Simulation summary

Compound; Space group; Case; Method; Film's refractive index n at 248 nm; Film's extinction coefficient k at 248 nm
rhombohedral Al4C3; R-3m; gap: HSE06, wavelength: 248, period: 100, width: 30, height: 300; r2SCAN with the gap of HSE06, with independent particles; 3.81; 0.71
monoclinic CuMnO2; C2/m; gap: own, wavelength: 248, period: 100, width: 30, height: 150; r2SCAN+U, with independent particles; 2.36; 1.48